1. adamite (Zn2(AsO4)(OH)): r2SCAN+rVV10 Brillouin figure (n⁷p²/ρv)_max 37.5 10⁻⁹ m² s/kg, mean refractive index change per unit pressure 2.15 10⁻³ per GPa, highest photoelastic stress coefficient 7.2 per TPa, largest longitudinal-mode acousto-optic figure of merit 0.98 10⁻¹⁵ s³/kg
2. Ag2SeO4 (P31m): DFT-r2SCAN (remark: or more) largest principal effective mass of holes 50 m₀
3. trigonal Na2PdC2 (P-3m1): DFT-r2SCAN volume per atom 17.9 Å³/atom
4. lanthanum stannate pyrochlore: DFT-r2SCAN largest principal effective mass of holes 1.97 m₀, VB1–VB2 splitting at the VBM 0.00 eV, minimum interband spacing to the next-higher band over near-edge electron states 1.67 eV, minimum energy spacing between the highest and second-highest valence bands near the band edge 0.00 eV, energy separation between the CBM and the opposite-spin conduction band edge 0.00 eV, energy separation between the VBM and the opposite-spin valence band edge 0.00 eV
5. Na5SnSb4 (P4/m): r2SCAN+rVV10, for the best-conducting or the mean polarisation lowest plasmon energy ħω_p (highest-conductivity or averaged polarization) 3.63 eV
6. trigonal LiMnAuTe2 (P3m1): r2SCAN+rVV10 CBM effective mass 0.55 m₀
7. trigonal Zn2InAsSe2 (P3m1): r2SCAN+rVV10 total magnetic moment per atom 0.00 Bohr magnetons per atom
8. rhombohedral Ba5CaC12O12N12 (R-3): r2SCAN+rVV10 volume per atom 12.9 Å³/atom
9. hexagonal InTeI (P63mc): r2SCAN+rVV10 CBM effective mass 0.18 m₀
10. orthorhombic gold(I) sulfate (C222): DD-r2SCANH with spin-orbit coupling computed VBM–CBM gap 2.52 eV
11. triclinic ordered Hf0.5Ti0.5Cl2 (P1): DFT-HSE06 computed VBM–CBM gap 1.15 eV
12. La2Rh5B4 (Fmmm): time-dependent LDA main peak position of the TDDFT energy-loss function 28.7 eV
13. tetragonal niobium oxynitride (I41md): DFT-r2SCAN ion-clamped dielectric constant (r²SCAN) 7.98
14. orthorhombic LaIr2B2 (Fddd): DFT-r2SCAN density 11.80 g/cm3, formation energy ΔE_cp relative to the most competing phases -63 meV atom⁻¹, cohesive energy (E_coh) 6.96 eV/atom, density of states at the Fermi level 0.41 per eV per atom
15. rock-salt manganese(II) oxide: DFT-r2SCAN density 5.48 g/cm3, cohesive energy (E_coh) 4.91 eV/atom [experiment: density 5.365 g/cm³ (manganosite, periclase group), cohesive energy 915.1 kJ/mol, or 4.742 eV per atom (298.15 K, atomisation enthalpy at 298 K)]
16. UB2C (R-3m): DFT-r2SCAN volume per atom 11.3 Å³/atom
17. tetragonal RbIr2As2 (I4/mmm): isotropic Eliashberg theory in r2SCAN r2SCAN-based critical temperature within the isotropic Migdal–Eliashberg formalism 0.0 K
18. tetragonal K3Li2Bi4 (I4/mmm): r2SCAN+rVV10 density 6.13 g/cm3, formation energy ΔE_cp relative to the most competing phases 32 meV atom⁻¹, cohesive energy (E_coh) 2.27 eV/atom, density of states at the Fermi level 0.29 per eV per atom
19. cubic Os2TiAl (Fm-3m): DFT-r2SCAN total magnetic moment per atom 0.00 Bohr magnetons per atom
20. monoclinic MoSb2O6 (Pc): DFT-HSE06 computed VBM–CBM gap 2.56 eV
21. tetragonal PtZnGe (P4/nmm): DFT-r2SCAN formation energy -0.35 eV/atom
22. Y2S3 (Ia-3), no spin: r2SCAN+rVV10 density 3.59 g/cm3, cohesive energy (E_coh) 6.00 eV/atom [experiment: Y2S3 (P21/m): cohesive energy 5.91 eV per atom (heats of formation); Y2S3 (monoclinic, P21/m): density 3.87 g/cm³ (theoretical density)]
23. FeAsSe (P21/c), temperature: 300: DFT-r2SCAN lattice thermal conductivity along the most conductive direction at 300 K (BTE, r2SCAN) 26.42 W/m-K, lowest principal lattice thermal conductivity at 300 K from the phonon Boltzmann equation with r2SCAN force constants 23.45 W/m-K, κ_L anisotropy (max/min) at 300 K from the r²SCAN phonon BTE 1.13, mean κ_lat at 300 K with no phonon–isotope scattering (r2SCAN phonon BTE) 26.60 W/m-K, mean relative phonon linewidth at 300 K (BTE, r2SCAN) 0.2 %, ratio of coherence conductivity κ_c to total lattice thermal conductivity κ_L at 300 K (BTE with the r2SCAN functional) 1 %
24. Sc2Al (P63/mmc): DFT-r2SCAN computed VBM–CBM gap 0.00 eV